{"formula": "Ba₂Sb₂O₅", "sg": "P2₁/c", "xc": "r²SCAN", "elastic constant (C11) [GPa]": 124, "elastic constant (C12) [GPa]": 41.8, "elastic constant (C13) [GPa]": 19.9, "elastic constant (C22) [GPa]": 133, "elastic constant (C23) [GPa]": 34.8, "elastic constant (C33) [GPa]": 67.4}
{"formula": "Ni₃O₂(BO₃)", "sg": "P2/m", "xc": "r2SCAN+U", "elastic constant (C44) [GPa]": 42.7, "elastic constant (C55) [GPa]": 91.5, "elastic constant (C66) [GPa]": 60.2, "elastic constant (C15) [GPa]": -0.4, "elastic constant (C25) [GPa]": 4.2, "elastic constant (C35) [GPa]": 0.9}
{"formula": "SmNiGe2", "sg": "Cmcm", "xc": "r²SCAN", "elastic constant (C44) [GPa]": 67.9, "elastic constant (C55) [GPa]": 53.7, "elastic constant (C66) [GPa]": 61.3}
{"formula": "BaSn₃S₆", "sg": "P2₁/m", "xc": "r2SCAN+rVV10", "elastic constant (C44) [GPa]": 34.9, "elastic constant (C55) [GPa]": 16.5, "elastic constant (C66) [GPa]": 25.9, "elastic constant (C15) [GPa]": -4.9, "elastic constant (C25) [GPa]": 4.5, "elastic constant (C35) [GPa]": -4.1}
{"formula": "CaLa₂RuO₆", "sg": "P2₁/c", "xc": "r²SCAN", "elastic constant (C46) [GPa]": -3.5}
{"formula": "Y₂Cu₃Ga₂", "sg": "C2/m", "xc": "r²SCAN", "elastic constant (C44) [GPa]": 52.9, "elastic constant (C55) [GPa]": 28.0, "elastic constant (C66) [GPa]": 48.1, "elastic constant (C15) [GPa]": -0.4, "elastic constant (C25) [GPa]": -19.2, "elastic constant (C35) [GPa]": 1.5}
{"formula": "Y₅RuAu₄", "sg": "P4/mmm", "xc": "r²SCAN", "elastic constant (C11) [GPa]": 151, "elastic constant (C12) [GPa]": 70.9, "elastic constant (C13) [GPa]": 75.5, "elastic constant (C33) [GPa]": 146, "elastic constant (C44) [GPa]": 35.8, "elastic constant (C66) [GPa]": 34.1}
{"formula": "La₂Au₅Al₈Si₂", "sg": "Cmmm", "xc": "r²SCAN", "elastic constant (C11) [GPa]": 170, "elastic constant (C12) [GPa]": 86.4, "elastic constant (C13) [GPa]": 68.1, "elastic constant (C22) [GPa]": 171, "elastic constant (C23) [GPa]": 80.6, "elastic constant (C33) [GPa]": 172}
{"formula": "Mg₂CrRh₃", "sg": "Cmmm", "xc": "r²SCAN", "elastic constant (C11) [GPa]": 269, "elastic constant (C12) [GPa]": 74.7, "elastic constant (C13) [GPa]": 105, "elastic constant (C22) [GPa]": 268, "elastic constant (C23) [GPa]": 106, "elastic constant (C33) [GPa]": 219}
{"formula": "CeMnGe", "sg": "P4/nmm", "xc": "r²SCAN", "elastic constant (C11) [GPa]": 134, "elastic constant (C12) [GPa]": 23.7, "elastic constant (C13) [GPa]": 39.6, "elastic constant (C33) [GPa]": 96.7, "elastic constant (C44) [GPa]": 42.9, "elastic constant (C66) [GPa]": 62.5}
{"formula": "Zr₃TiAs₄", "sg": "P3m1", "xc": "r²SCAN", "elastic constant (C11) [GPa]": 188, "elastic constant (C12) [GPa]": 84.2, "elastic constant (C13) [GPa]": 93.5, "elastic constant (C33) [GPa]": 217, "elastic constant (C44) [GPa]": 114, "elastic constant (C14) [GPa]": 2.8}
{"formula": "Rh₂Ge", "sg": "Pnma", "xc": "r²SCAN", "elastic constant (C11) [GPa]": 247, "elastic constant (C12) [GPa]": 173, "elastic constant (C13) [GPa]": 187, "elastic constant (C22) [GPa]": 341, "elastic constant (C23) [GPa]": 195, "elastic constant (C33) [GPa]": 336}